Computed values

compound & case & functional & remark & result \\
\hline
isolated slab with 3 metal-atom layers built from bulk ferroelectric Pca21 Hf0.5Zr0.5O2 in the (001) orientation & c as the polar axis, Hf and Zr alternating plane by plane, 26 Å² slab cell with 1 × (F replacing O on its negative face plus F⁻ added on its positive face) & r2SCAN+rVV10 & not checked against measurements & ECN of cation layer 1 from the P+ surface 5.4; ECN of cation layer 2 from the P+ surface 6.7; ECN of cation layer 3 from the P+ surface 5.7 \\
isolated slab with 6 metal-atom layers built from bulk ferroelectric Pca21 HfO2 in the (100) orientation & uncapped slab with 1×2 periodicity, polar axis ∥ c & r2SCAN+rVV10 & not checked against measurements & effective co-ordination number of cation layer 1, counting inwards from each face and averaging the two 4.9; effective co-ordination number of cation layer 2, counting inwards from each face and averaging the two 6.2; effective co-ordination number of cation layer 3, counting inwards from each face and averaging the two 6.6 \\
vacuum-separated ZrO2 (100) slab containing 6 cation layers and constructed from the monoclinic structure (space group P21/c) & O adatoms bound as peroxide, 1 per 28 Å² on each surface & r2SCAN+rVV10 & not checked against measurements & effective co-ordination number of cation layer 1, counting inwards from each face and averaging the two 6.2; effective co-ordination number of cation layer 2, counting inwards from each face and averaging the two 6.7; effective co-ordination number of cation layer 3, counting inwards from each face and averaging the two 6.7 \\